With ωB97M-V/SMD//B3LYP-D4, we obtain for Si–Si bond scission in SiF3-SiF3 (Si cluster model) by aqueous HF2⁻ (extra explicit waters: 3, etchant: 1 M, mechanism: associative) (remark: this method missed its lab check; in ωB97M-V/SMD it lies below a neighboring minimum, so is no barrier from that side) a free energy of TS4 (2 hydrogen transfers) relative to the isolated reactants at 25 °C of -63.4 kJ mol⁻¹.

Calculations on dissociative electron ionisation of an isolated Sc(OAc)3 molecule into Sc(OAc)2⁺, neutral OAc and 2 outgoing electrons with ωB97M-V//ωB97X-D3(BJ) (remark: not checked against measurements) yield a 0 K thermochemical threshold energy of 11.40 eV.

Calculations on HNMe2 adsorbed on AlN(10-10), with one NH2 on each top Al and one H on each top N (coverage 1.08 per nm², intact) with r2SCAN+rVV10 (remark: not checked against measurements) yield an energy of adsorption, negative when adsorption is favorable of -0.51 eV.

Calculations on a substitutional Au impurity neighboring a substitutional Se impurity in c-elemental silicon (most stable configuration of each charge state) with HSE06 (remark: the spin is unsure) yield a relaxation volume in charge state +1 with the Fermi level at the valence band maximum of 9.0 Å³, a V_rel (q = +1, EF = CBM) of 6.2 Å³, a formation energy shift per percent of tensile biaxial (001) strain, q = +1, at EF = EV of -69 meV/%, a lowest slope of formation energy vs. tensile strain among defect orientations, uniaxial stress along [110], charge +1, Fermi level at the valence band maximum of -59 meV/% and a max. dE_f/dε over orientations (uniaxial stress ∥ [110], tensile ε > 0, q = +1, EF = E_VBM) of -6 meV/%.

Calculations on a Ga atom (neighbours O at 1.85, 1.87 and 1.87 Å; H at 1.60 Å; nearest metal Ga at 3.08 Å; 1.6 Å from the defect) at an O vacancy holding two H (charge 0; as two H on metals; the missing O was bonded to 3 Ga; nearest metals Ga at 1.7 Å, Ga at 2.1 Å, Ga at 2.9 Å, Ga at 3.2 Å and Ga at 3.5 Å) in amorphous Ga2O3 with r2SCAN ΔSCF (remark: not checked against measurements; a learned potential made the glass) yield a core-electron binding energy shift ΔCEBE of Ga 2p from the Ga mean in the defect-free film of 0.45 eV.

With HSE06, we obtain for Ti incorporated on the In sublattice neighboring Zn incorporated on the In sublattice in cubic diindium trioxide (charge +1, spin 1/2, on the In site with 6 O at a mean 2.19 Å and the In site with 6 O at a mean 2.19 Å, about C1 symmetry, nucleus: Ti with 6 O at 1.88 to 2.16 Å, part of the defect, 5.7 Å from the atom with the most spin) (remark: transition-metal guests' couplings missed their lab check; a lower, rearranged state exists) an isotropic hyperfine parameter a for ⁴⁷Ti of 0.01 MHz and an A_dip(⁴⁷Ti) (A∥ = A_iso + 2A_dip) of -0.02 MHz.

With r2SCAN-D4//ωB97X-D3(BJ), we obtain for the gas-phase dissociative ionization e⁻ + Ni(dmae)2 → Ni(dmae) + dmae⁺ (rearranged) + 2 e⁻ (dmae: 2-dimethylaminoethoxo) (remark: not checked against measurements) a 0 K thermochemical threshold energy of 9.52 eV.

Calculations on Cr incorporated on the Si sublattice in sinoite (disilicon dinitride oxide) (charge 0, spin 1, about C1 symmetry, nucleus: Cr with 1 O at 1.73 Å and 3 N at 1.82 to 1.84 Å, part of the defect and with the most spin) with DD-PBE0 on HSE06 geometries (remark: not checked against measurements) yield a ⁵³Cr quadrupole coupling constant of -4.22 MHz.